Computed values

compound; symmetry; case; method; remark; result
BaCa4Te5; C2/m; -3% biaxial strain in the (001) plane; MACE-MPA-0 (machine-learned potential); -; "strain energy 14.87 meV/atom; average in-plane stress (σ_xx + σ_yy)/2 (tensile > 0) -2.341 GPa"
Ti3TaIn2; P4/mmm; at 5 GPa; HSE06; -; atomic volume 18 Å³ per atom
Mg3VO4; P2/c; -1.2% biaxial strain in the (100) plane; mTASK; -; magnetization M 0.0 μ_B/atom
Mg3BN3 (magnesium boronitride); P4/mmm; -1% uniaxial strain along [001]; r2SCANh; -; "calculated lowest direct bandgap 1.391 eV; strain energy 1.013 meV/atom; stress along the uniaxial loading direction (positive for tension) -2.902 GPa"
LiAg4F5; I4/m; -; r²SCAN; without LO-TO splitting; highest-frequency Γ mode without LO–TO splitting 374 cm⁻¹
MgCd2ZnTe4; Cm; -; PBEsol+D3; -; formation enthalpy -0.4 eV/atom
NaCuAsO4; I-4; -; r²SCAN; -; "mass per unit volume 3.878 g/cm^3; mean nearest-neighbor separation 1.819 Å; length of lattice vector a 5.491 Å; cell length c 6.405 Å; ⟨d⟩ from the Na site to its 4 NNs 2.311 Å"
TaZrCN; Pmm2; -; PBEsol; without LO-TO splitting; highest-frequency Γ mode without LO–TO splitting 741 cm⁻¹
CsAg2F3; Immm; -; r2SCAN+D3(BJ)-ATM+SOC; -; harmonic mean of the directional hole effective masses 2.061 m0
PdP2O6; Pmna; -1.5% uniaxial strain along [100]; HSE06; -; wavenumber of the lowest-lying optical phonon at the Brillouin zone centre (negative if imaginary) 30.80 cm⁻¹
TaCr2Mn; F-43m; +1.2% biaxial strain in the (111) plane; HSE06; -; "density of states within about 0.2 eV of the Fermi energy 0.289 states/eV per atom; average Fermi velocity 3.103 10⁵ m/s; strain energy 3.518 meV/atom; average in-plane stress (σ_xx + σ_yy)/2 (tensile > 0) 4.053 GPa"
beta-erbium dihydride; -; +2% biaxial strain in the (110) plane, other dimensions held; r²SCAN; -; magnetization M 0.9 μ_B/atom
CdPb2S3; Immm; +0.8% biaxial strain in the (001) plane; r²SCAN; -; "wavenumber of the lowest-lying optical phonon at the Brillouin zone centre (negative if imaginary) -54.19 cm⁻¹; orientationally averaged electronic relative permittivity ε_r,∞ 11.46; orientationally averaged refractive index in the long-wavelength limit 3.385"
orthorhombic BaSi2; Pnma; -2% uniaxial strain along [010]; r²SCAN; -; "strain energy 1.989 meV/atom; stress along the uniaxial loading direction (positive for tension) -1.068 GPa"
ScTiCu; P4/nmm; -; PBEsol; -; "wavenumber of the lowest-lying optical phonon at the Brillouin zone centre (negative if imaginary) 99.65 cm⁻¹; basal-plane ρ_e-ph at 300 K 42.03 μΩ·cm; phonon-induced electrical resistivity in the c direction at 300 K 94.78 μΩ·cm; λ_e-ph 0.637; electronic MFP λ_e (T = 300 K) 2.134 nm"
CsNaAuBi; Ama2; -; HSE06; -; calculated electronic band gap 0.8 eV
HfZr2Zn3; P4/mmm; -; PBEsol; -; wavenumber of the lowest-lying optical phonon at the Brillouin zone centre (negative if imaginary) 87.06 cm⁻¹
BaCu2O2; I41/amd; +4.5% shear strain between [100] and [001]; rigid-ion Morse (force field); without LO-TO splitting; highest-frequency Γ mode without LO–TO splitting 673 cm⁻¹
LaCu2ZnHg; F222; -; PET-OMat-S (machine-learned potential); -; "frequency of the highest optical mode at Γ in the computed cell 208.9 cm⁻¹; LaCu2Zn2–LaCu2Hg2 mixing energy (I4/mmm endmembers as reference) 2.491 meV/atom"
Fe2RuCo3Ga6; C2/m; -; SevenNet-l3i5 (machine-learned potential); -; Debye temperature Θ_D from the average sound velocity 331.4 K
NbTiC2; P4/mmm; on the lattice of ZrTiC2; r2SCAN-L; -; "density of states within about 0.2 eV of the Fermi energy 0.361 states/eV per atom; average Fermi velocity 5.773 10⁵ m/s"
NbWAsP; Imm2; -; TM; -; calculated electronic band gap 0.0 eV
LaMn2Si2; I4/mmm; -; HSE06; "doubtful; without LO-TO splitting"; highest-frequency Γ mode without LO–TO splitting 355 cm⁻¹
MgZnPb2As4; I-4; -; PET-OMat-S (machine-learned potential); -; atomic volume 29 Å³ per atom